Simulation summary

Ga_Mg-doped MgZnO2 (Pmc21) at 12.5% site fraction, 2.6×10²¹ Ga/cm³, ordered alloy, periodic array of neutral dopants, at the undoped r2SCAN lattice, no spin-orbit coupling; LAK on r2SCAN geometries (remark: not checked against measurements); penetration of the Fermi level into the conduction band of the impurity-free host with as many electrons in a uniform positive background: 1.561 eV
Ce-doped MgZnO2 (Pmc2₁) with 3.12% of the Mg sites replaced by Ce (6.6×10²⁰ cm⁻³), ordered alloy, periodic array of neutral dopants, at the undoped r2SCAN lattice, no spin-orbit coupling; DFT (r2SCAN) (remark: not checked against measurements); E_F − E_C: 0.735 eV
AlP (space group F-43m) doped with 3.8×10²⁰ cm⁻³ Sn occupying 1.56% of the Al sublattice, periodic array of neutral dopants, at the undoped r2SCAN lattice, no spin-orbit coupling; HSE06 on r2SCAN geometries (remark: not checked against measurements); rigid-band Fermi level above the CBM of the pristine host at the same electron density: 0.241 eV; N(E_F) of the undoped host with rigid bands filled to the same electron concentration: 2.6e+21 per eV per cm³
BP:S (F-43m, [S] = 2.7×10²¹ cm⁻³, 6.25% of the P sublattice), periodic array of neutral dopants, at the undoped r2SCAN lattice, no spin-orbit coupling; TASK on r2SCAN geometries (remark: not checked against measurements); penetration of the Fermi level into the conduction band of the impurity-free host with as many electrons in a uniform positive background: 0.500 eV
BP:Se (F-43m, [Se] = 2.7×10²¹ cm⁻³, 6.25% of the P sublattice), periodic array of neutral dopants, at the undoped r2SCAN lattice, no spin-orbit coupling; LAK on r2SCAN geometries (remark: not checked against measurements); rigid-band Fermi level above the CBM of the pristine host at the same electron density: 0.460 eV; N(E_F) of the undoped host with rigid bands filled to the same electron concentration: 9.4e+21 per eV per cm³
wz-CdS (P6_3mc) with 2.78% Ga substitution on the Cd sublattice, 5.5×10²⁰ cm⁻³, periodic array of neutral dopants, at the undoped r2SCAN+rVV10 lattice, no spin-orbit coupling; TASK on r2SCAN geometries (remark: not checked against measurements); E_F − E_C: 0.781 eV
MgZnO2 (Pmc21) with Zr on 6.25% of the Mg sites (1.3×10²¹ cm⁻³), ordered alloy, periodic array of neutral dopants, at the undoped r2SCAN lattice, no spin-orbit coupling; HSE06 on r2SCAN geometries (remark: not checked against measurements); penetration of the Fermi level into the conduction band of the impurity-free host with as many electrons in a uniform positive background: 1.690 eV
H_O-doped MgZnO2 (Pmc21) at 3.12% site fraction, 1.3×10²¹ H/cm³, ordered alloy, periodic array of neutral dopants, site beside 2 Mg and 2 Zn, at the undoped r2SCAN lattice, site symmetry m, no spin-orbit coupling; TASK on r2SCAN geometries (remark: not checked against measurements; another form is close in energy, and other methods may prefer it; the Fermi level is uncertain); E_F − E_C: 0.665 eV
Zn2SnO4 (P4122) with Ga on 12.5% of the Zn sites (3.1×10²¹ cm⁻³), periodic array of neutral dopants, site beside 6 O, at the undoped r2SCAN lattice, site symmetry 2, no spin-orbit coupling; TASK on r2SCAN geometries (remark: not checked against measurements; another form is close in energy, and other methods may prefer it); E_F − E_C: 1.823 eV
In2O3 (Ia-3) with Hf on 1.56% of the In sites (4.8×10²⁰ cm⁻³), periodic array of neutral dopants, site beside 6 O, at the undoped r2SCAN lattice, site symmetry 2, no spin-orbit coupling; LAK on r2SCAN geometries (remark: not checked against measurements; another form is close in energy, and other methods may prefer it); penetration of the Fermi level into the conduction band of the impurity-free host with as many electrons in a uniform positive background: 0.814 eV
scandium-doped R3m InGaZnO4 with a dopant concentration of 1.4×10²¹ cm⁻³ (11.1% of the zinc sites), crystal with Ga and Zn in separate layers, periodic array of neutral dopants, at the undoped r2SCAN lattice, no spin-orbit coupling; LAK on r2SCAN geometries (remark: not checked against measurements); E_F − E_C: 1.278 eV
wz-CdS (P6_3mc) with 1.39% Al substitution on the Cd sublattice, 2.8×10²⁰ cm⁻³, periodic array of neutral dopants, at the undoped r2SCAN+rVV10 lattice, no spin-orbit coupling; TASK on r2SCAN geometries (remark: not checked against measurements); rigid-band Fermi level above the CBM of the pristine host at the same electron density: 0.571 eV; N(E_F) of the undoped host with rigid bands filled to the same electron concentration: 8.9e+20 per eV per cm³
InAlP2 (P-4m2) with Te on 3.12% of the P sites (6.8×10²⁰ cm⁻³), ordered alloy, periodic array of neutral dopants, at the undoped r2SCAN lattice, no spin-orbit coupling; TASK on r2SCAN geometries (remark: not checked against measurements; the sampled k-points may miss some valleys); penetration of the Fermi level into the conduction band of the impurity-free host with as many electrons in a uniform positive background: 0.170 eV
anatase TiO2 (I41/amd) with Sb at 6.25% of the Ti positions and a dopant density of 1.8 × 10²¹ /cm³, periodic array of neutral dopants, at the undoped r2SCAN lattice, no spin-orbit coupling; TASK on r2SCAN geometries (remark: not checked against measurements; the Fermi level is uncertain); E_F − E_C: 0.419 eV
Zn2SnO4 (P4122) with Ga/(Ga+Zn) = 3.12% (7.7×10²⁰ cm⁻³), periodic array of neutral dopants, site beside 6 O, at the undoped r2SCAN lattice, site symmetry 2, no spin-orbit coupling; DFT (r2SCAN) (remark: not checked against measurements; another form is close in energy, and other methods may prefer it); E_F − E_C: 0.968 eV
InGaZnO4 (space group R3m) with 6.25% La substitution on the Zn sublattice (7.7×10²⁰ cm⁻³), crystal with Ga and Zn in separate layers, periodic array of neutral dopants, at the undoped r2SCAN lattice, no spin-orbit coupling; TASK on r2SCAN geometries (remark: not checked against measurements); E_F − E_C: 0.902 eV
BAs:Te (F-43m, [Te] = 2.3×10²¹ cm⁻³, 6.25% of the As sublattice), periodic array of neutral dopants, at the undoped r2SCAN lattice, no spin-orbit coupling; LAK on r2SCAN geometries (remark: not checked against measurements); rigid-band Fermi level above the CBM of the pristine host at the same electron density: 0.436 eV; N(E_F) of the undoped host with rigid bands filled to the same electron concentration: 9.3e+21 per eV per cm³
fluorine-doped cubic SrTiO3 (space group Pm-3m), 4.17% O-site substitution, 2.1×10²¹ cm⁻³, periodic array of neutral dopants, at the undoped r2SCAN lattice, no spin-orbit coupling; TASK on r2SCAN geometries (remark: not checked against measurements; forms that distort the whole host were lower); penetration of the Fermi level into the conduction band of the impurity-free host with as many electrons in a uniform positive background: 0.210 eV
Si-doped InAlP2 (P-4m2, 3.12% of In sites substituted, 3.4×10²⁰ cm⁻³), ordered alloy, periodic array of neutral dopants, at the undoped r2SCAN lattice, no spin-orbit coupling; DFT (r2SCAN) (remark: not checked against measurements; the sampled k-points may miss some valleys); E_F − E_C: 0.155 eV
Ga-doped wurtzite CdS (P6₃mc) with 6.25% of the Cd sites replaced by Ga (1.2×10²¹ cm⁻³), periodic array of neutral dopants, at the undoped r2SCAN+rVV10 lattice, no spin-orbit coupling; DFT (r2SCAN) (remark: not checked against measurements); penetration of the Fermi level into the conduction band of the impurity-free host with as many electrons in a uniform positive background: 1.357 eV
chlorine-doped cubic SrTiO3 (space group Pm-3m), 4.17% O-site substitution, 2.1×10²¹ cm⁻³, periodic array of neutral dopants, at the undoped r2SCAN lattice, no spin-orbit coupling; HSE06 on r2SCAN geometries (remark: not checked against measurements; forms that distort the whole host were lower; the Fermi level is uncertain); E_F − E_C: 0.227 eV
BAs (space group F-43m) doped with 5.7×10²⁰ cm⁻³ Se occupying 1.56% of the As sublattice, periodic array of neutral dopants, at the undoped r2SCAN lattice, no spin-orbit coupling; DFT (r2SCAN) (remark: not checked against measurements); rigid-band Fermi level above the CBM of the pristine host at the same electron density: 0.199 eV; N(E_F) of the undoped host with rigid bands filled to the same electron concentration: 4.6e+21 per eV per cm³
P6₃mc phase of InN with 2.78% of its nitrogen atoms replaced by selenium (8.9×10²⁰ cm⁻³), periodic array of neutral dopants, at the undoped r2SCAN lattice, no spin-orbit coupling; DFT (r2SCAN) (remark: not checked against measurements); penetration of the Fermi level into the conduction band of the impurity-free host with as many electrons in a uniform positive background: 1.585 eV
GaP (F-43m) with Se on 1.56% of the P sites (3.9×10²⁰ cm⁻³), periodic array of neutral dopants, at the undoped r2SCAN lattice, no spin-orbit coupling; LAK on r2SCAN geometries (remark: not checked against measurements; the sampled k-points may miss some valleys); penetration of the Fermi level into the conduction band of the impurity-free host with as many electrons in a uniform positive background: 0.138 eV